First-principles data

1. Pt₅CdP (P4/mmm): r2SCAN D(EF) with spin-orbit interaction 0.42 per eV per atom